DFT results

LDA run on Zr₄Co₄Bi₃Sb (zirconium cobalt bismuth antimonide) (space group P4̄3m) (remark: doubtful: it includes the strain energy of another functional's geometry) finished: energy relative to the composition-weighted average of ZrCoBi and ZrCoSb in their F4̄3m forms = 2.247 meV atom⁻¹